Computed values

crystal & symmetry & theory & magnetic moment per atom [μB per atom] \\
\hline
InNiCoSb & Pmma, No. 51 & r2SCAN+rVV10 & 0.28 \\